We ran DFT (r2SCAN) on the (100) surface of NbWGe2Si2 (C2/m) (4.1 Å film) and found that its surface energy is 1.69 J/m².
When the (110) surface of Mg4Au3Ga (P4/mmm) (9.3 Å film) is calculated with hybrid DFT (HSE06) (remark: doubtful: it includes the strain energy of another functional's geometry), the surface energy is 0.82 J/m².
We ran HSE12s on Sc6GeS5 (010) (No. 12) (slab thickness = 5.5 Å) (remark: doubtful: it includes the strain energy of another functional's geometry) and found that its surface energy is 1.07 J/m².
We ran r2SCAN+SOC on the (110) surface of HgSnBi2 (Fm-3m) (10.8 Å film) (remark: doubtful: it includes the strain energy of another functional's geometry) and found that its surface energy is 0.20 J/m².
We ran vdW-DF2 on Co5Ni2 (001) (No. 12) (slab thickness = 5.4 Å) (remark: doubtful: it includes the strain energy of another functional's geometry) and found that its surface energy is 1.95 J/m².
When CoAgAl2 (11-20) (No. 164) (slab thickness = 8.5 Å) is calculated with GAM (remark: doubtful: it includes the strain energy of another functional's geometry), the surface energy is 1.97 J/m².
When ZrRuAl (10-10) (No. 189) (slab thickness = 14.7 Å) is calculated with DFT (r2SCAN), the surface energy is 1.87 J/m².
When full-Heusler Ba2AuSb (110) (slab thickness = 14.3 Å) is calculated with PBEsol+D3 (remark: doubtful: it includes the strain energy of another functional's geometry), the surface energy is 0.72 J/m².
When TaNb2Mo5 (100) (No. 139) (slab thickness = 4.5 Å) is calculated with DFT (PBEsol), the surface energy is 2.95 J/m².
When the (100) surface of NbWMo3 (I4mm) (6.3 Å film) is calculated with DFT (r2SCAN) (remark: doubtful: the cells may differ in a second way, such as a distortion that only some of them made, so their differences needn't come from the stated change), the surface energy is 3.55 J/m².
When the (010) surface of InAlTe3 (P21/c) (16.2 Å film) is calculated with DFT (r2SCAN), the surface energy is 0.18 J/m².
When Y5SbBi4 (100) (No. 71) (slab thickness = 4.4 Å) is calculated with hybrid DFT (HSE06) (remark: doubtful: it includes the strain energy of another functional's geometry), the surface energy is 0.85 J/m².
We ran EAM (force field) on WPt3Cu2 (110) (No. 123) (slab thickness = 5.9 Å) and found that its surface energy is 2.32 J/m².
When CoNiAl6 (11-20) (No. 160) (slab thickness = 4.1 Å) is calculated with EAM (force field), the surface energy is 1.28 J/m².
When the (010) surface of YZrSe3 (P21/m) (5.7 Å film) is calculated with hybrid DFT (HSE06) (remark: doubtful: it includes the strain energy of another functional's geometry), the surface energy is 0.70 J/m².
When the (100) surface of FePt2Ga (I4/mmm) (7.8 Å film) is calculated with DFT (r2SCAN), the surface energy is 1.80 J/m².